Calculated properties

FeCuAl2 (No. 225), no spin by r2SCAN -> mass per unit volume 5.95 g/cm^3, cohesive energy per atom 4.05 eV/atom, total density of states (TDOS) at EF 0.626 per eV per atom
WOs (No. 221), no spin by r2SCAN -> mass per unit volume 20.50 g/cm^3, cohesive energy per atom 7.60 eV/atom, total density of states (TDOS) at EF 1.34 per eV per atom
zinc-blende ZnSe by r2SCAN+rVV10 -> mass per unit volume 5.34 g/cm^3, signed distance to the hull of all other phases (positive above) -494 meV per atom, cohesive energy per atom 3.02 eV/atom; vs observed: density = 5.3 g/cm³ (polycrystal, hot-pressed), cohesive energy = 2.58 eV per atom (bulk 3D crystal)
Mn(BF4)F (No. 15) by r2SCAN+U -> mass per unit volume 2.73 g/cm^3